DFT results

detailed balance with unit sticking on optB88-vdW//rev-vdW-DF2 predicts that Ru(0001) with adsorbed cyclo-C(CHCH2)CHCHCHCHCH (remark: the same calculation in rev-vdW-DF2 missed its lab check on binding energies) has a log10(kd/s⁻¹) for desorption at 200 °C of -16.8, a log10(kd/s⁻¹) for desorption at 300 °C of -10.5 and a log10(kd/s⁻¹) for desorption at 400 °C of -6.0.
detailed balance with unit sticking on optB88-vdW//rev-vdW-DF2 gives MoOI2* on Mo(321) (remark: the same calculation in rev-vdW-DF2 missed its lab check on binding energies; a bond is so stretched that an adsorbate may be little more than its pieces; some starts fell apart, so it may be short-lived) a log10(kd/s⁻¹) for desorption at 200 °C of -57.5, a log10(kd/s⁻¹) for desorption at 300 °C of -44.3 and a log10(kd/s⁻¹) for desorption at 400 °C of -35.0.
detailed balance with unit sticking on r2SCAN+rVV10//rev-vdW-DF2 predicts that adsorbed SiH3N(CH3)2 on silicon-terminated MoSi2(10-11) (hexagonal polymorph) (remark: the same calculation in rev-vdW-DF2 missed its lab check on binding energies) has a log10(kd/s⁻¹) for desorption at 200 °C of 10.3, a log10(kd/s⁻¹) for desorption at 300 °C of 11.5 and a log10(kd/s⁻¹) for desorption at 400 °C of 12.3.